Computed values

1. Pt₇Cu₂ (P3̄1m), Fe substituting for Cu (Fe(Cu)), 1-in-6 replacement: r2SCAN+rVV10 (remark: doubtful: it includes the strain energy of another functional's geometry) ΔE_sub -0.68 eV
2. MgIn2Ga2 (P4/mbm), Hg substituting for In, 1 in 12: DFT (r2SCAN) ΔE_sub 0.16 eV
3. SrAg₂S₂ (Fddd), Na substituting for Sr (Na(Sr)), 1-in-6 replacement: WC (remark: doubtful: it includes the strain energy of another functional's geometry) ΔE_sub 3.37 eV
4. cubic calcium metasilicate perovskite, Co substituting for Ca (Co(Ca)), 1-in-7 replacement: DFT-PBEsol (remark: doubtful: the cell's symmetry or starting geometry may have kept it from a lower structure) ΔE_sub 7.73 eV